Computed values

| crystal | system | functional | remark | result |
|---|---|---|---|---|
| gaseous SnH2(NHMe2)⁻ | doublet, in loosely held pieces, anion of: (dimethylamine)dihydridotin | ωB97X-D3(BJ) | - | Hirshfeld charge on the Sn atom -0.50 e; Hirshfeld spin population on the Sn atom 0.93 |
| gaseous SnMe2Br⁻ | singlet, anion of: bromodimethyltin | ωB97X-D3(BJ) | - | Hirshfeld charge on the Sn atom 0.01 e; Hirshfeld charge on each methyl ligand -0.29 e; Hirshfeld charge on the Br atom -0.43 e |
| gaseous SnH2(OMe)⁻ | singlet, anion of: dihydrido(methoxo)tin | ωB97X-D3(BJ) | - | Hirshfeld charge on the Sn atom -0.14 e; Hirshfeld charge on each lone H on the central Sn -0.19 e; Hirshfeld charge on the methoxo ligand -0.47 e |
| gaseous SnMe3(OPh) | name: trimethyl(phenoxo)tin | ωB97X-D3(BJ) | - | Hirshfeld charge on the Sn atom 0.60 e; Hirshfeld charge on each methyl ligand -0.10 e; Hirshfeld charge on the phenoxo ligand -0.32 e |
| gaseous SnBrI2 | name: bromodiiodotin | ωB97X-D3(BJ) | - | Hirshfeld charge on the Sn atom 0.33 e; Hirshfeld charge on the Br atom -0.16 e; Hirshfeld charge on each I atom -0.09 e; Hirshfeld spin population on the Sn atom 0.49; Hirshfeld spin population on the Br atom 0.13; Hirshfeld spin population on each I atom 0.19 |
| gaseous Sn(NEtMe) | name: (ethylmethylamido)tin | ωB97X-D3(BJ) | - | Hirshfeld charge on the Sn atom 0.15 e; Hirshfeld charge on the ethylmethylamido ligand -0.14 e; Hirshfeld spin population on the Sn atom 0.92; Hirshfeld spin population on the ethylmethylamido ligand 0.08 |
| gaseous SnF2I | name: difluoroiodotin | ωB97X-D3(BJ) | - | Hirshfeld charge on the Sn atom 0.60 e; Hirshfeld charge on each F atom -0.29 e; Hirshfeld charge on the I atom -0.03 e; Hirshfeld spin population on the Sn atom 0.56; Hirshfeld spin population on each F atom 0.08; Hirshfeld spin population on the I atom 0.28 |
| gaseous SnCl2(C2H4)⁺ | doublet, cation of: dichloro(ethylene)tin | ωB97X-D3(BJ) | - | Hirshfeld charge on the Sn atom 0.69 e; Hirshfeld charge on each Cl atom -0.05 e; Hirshfeld charge on the ethylene ligand 0.41 e; Hirshfeld spin population on the Sn atom 0.52; Hirshfeld spin population on each Cl atom 0.16; Hirshfeld spin population on the ethylene ligand 0.16 |
| gaseous Sn(acac)⁻ | triplet, anion of: (acetylacetonato)tin | ωB97X-D3(BJ) | a ground state's spin is unsure | Hirshfeld charge on the Sn atom -0.05 e; Hirshfeld charge on the acetylacetonato ligand -0.95 e; Hirshfeld spin population on the Sn atom 0.92; Hirshfeld spin population on the acetylacetonato ligand 1.08 |
| gaseous SnBr2I⁺ | singlet, cation of: dibromoiodotin | ωB97X-D3(BJ) | - | Hirshfeld charge on the Sn atom 0.65 e; Hirshfeld charge on each Br atom 0.07 e; Hirshfeld charge on the I atom 0.21 e |
| gaseous SnMe3(OSiMe3) | name: trimethyl(trimethylsiloxo)tin | ωB97X-D3(BJ) | - | Hirshfeld charge on the Sn atom 0.61 e; Hirshfeld charge on each methyl ligand -0.10 e; Hirshfeld charge on the trimethylsiloxo ligand -0.30 e |
| gaseous SnMe2Br⁺ | singlet, cation of: bromodimethyltin | ωB97X-D3(BJ) | - | Hirshfeld charge on the Sn atom 0.82 e; Hirshfeld charge on each methyl ligand 0.09 e; Hirshfeld charge on the Br atom 0.00 e |
| gaseous SnO(OH)2 | name: dihydroxooxotin | ωB97X-D3(BJ) | - | Hirshfeld charge on the Sn atom 0.85 e; Hirshfeld charge on the lone O on the central Sn -0.48 e; least positive Hirshfeld charge on one hydroxo ligand -0.20 e; most positive Hirshfeld charge on one hydroxo ligand -0.17 e |
| gaseous SnMeCl | name: chloro(methyl)tin | ωB97X-D3(BJ) | - | Hirshfeld charge on the Sn atom 0.43 e; Hirshfeld charge on the methyl ligand -0.16 e; Hirshfeld charge on the Cl atom -0.27 e |
| gaseous SnFBr2⁻ | singlet, anion of: dibromofluorotin | ωB97X-D3(BJ) | - | Hirshfeld charge on the Sn atom 0.17 e; Hirshfeld charge on the F atom -0.38 e; Hirshfeld charge on each Br atom -0.40 e |
| gaseous Sn(NMe2)4⁻ | doublet, anion of: tetrakis(dimethylamido)tin (TDMASn) | ωB97X-D3(BJ) | - | Hirshfeld charge on the Sn atom 0.46 e; least positive Hirshfeld charge on one dimethylamido ligand -0.37 e; most positive Hirshfeld charge on one dimethylamido ligand -0.34 e; Hirshfeld spin population on the Sn atom 0.42; lowest Hirshfeld spin population on one dimethylamido ligand 0.02; highest Hirshfeld spin population on one dimethylamido ligand 0.27 |
| gaseous Sn(SH)2⁺ | doublet, cation of: bis(sulfanyl)tin | ωB97X-D3(BJ) | - | Hirshfeld charge on the Sn atom 0.72 e; Hirshfeld charge on each sulfanyl ligand 0.14 e; Hirshfeld spin population on the Sn atom 0.54; Hirshfeld spin population on each sulfanyl ligand 0.23 |
| gaseous SnMeEt⁺ | doublet, cation of: ethyl(methyl)tin | ωB97X-D3(BJ) | - | Hirshfeld charge on the Sn atom 0.81 e; Hirshfeld charge on the methyl ligand 0.05 e; Hirshfeld charge on the ethyl ligand 0.14 e; Hirshfeld spin population on the Sn atom 0.61; Hirshfeld spin population on the methyl ligand 0.14; Hirshfeld spin population on the ethyl ligand 0.25 |
| gaseous SnMe(NMe2)⁻ | doublet, anion of: (dimethylamido)(methyl)tin | ωB97X-D3(BJ) | - | Hirshfeld charge on the Sn atom -0.24 e; Hirshfeld charge on the methyl ligand -0.32 e; Hirshfeld charge on the dimethylamido ligand -0.45 e; Hirshfeld spin population on the Sn atom 0.83; Hirshfeld spin population on the methyl ligand 0.06; Hirshfeld spin population on the dimethylamido ligand 0.10 |
| gaseous SnF(OH)3 | name: fluorotrihydroxotin | ωB97X-D3(BJ) | - | Hirshfeld charge on the Sn atom 0.85 e; Hirshfeld charge on the F atom -0.30 e; Hirshfeld charge on each hydroxo ligand -0.18 e |
| gaseous SnCl3I⁺ | doublet, cation of: trichloroiodotin | ωB97X-D3(BJ) | - | Hirshfeld charge on the Sn atom 0.61 e; Hirshfeld charge on each Cl atom -0.04 e; Hirshfeld charge on the I atom 0.51 e; Hirshfeld spin population on the Sn atom 0.02; lowest Hirshfeld spin population on one Cl atom 0.00; highest Hirshfeld spin population on one Cl atom 0.03 |
| gaseous SnMe2(OMe)⁺ | singlet, cation of: methoxodimethyltin | ωB97X-D3(BJ) | - | Hirshfeld charge on the Sn atom 0.90 e; Hirshfeld charge on each methyl ligand 0.10 e; Hirshfeld charge on the methoxo ligand -0.09 e |
| gaseous SnF4(NCMe)⁻ | doublet, in loosely held pieces, anion of: (acetonitrile)tetrafluorotin | ωB97X-D3(BJ) | - | Hirshfeld charge on the Sn atom 0.51 e; least positive Hirshfeld charge on one F atom -0.37 e; most positive Hirshfeld charge on one F atom -0.34 e; Hirshfeld spin population on the Sn atom 0.61; lowest Hirshfeld spin population on one F atom 0.04; highest Hirshfeld spin population on one F atom 0.15 |
| gaseous SnH3(CF3)⁻ | doublet, anion of: trihydrido(trifluoromethyl)tin | ωB97X-D3(BJ) | - | Hirshfeld charge on the Sn atom -0.04 e; least positive Hirshfeld charge on one H atom -0.19 e; most positive Hirshfeld charge on one H atom -0.15 e; Hirshfeld charge on the trifluoromethyl ligand -0.47 e; Hirshfeld spin population on the Sn atom 0.56; lowest Hirshfeld spin population on one H atom 0.00 |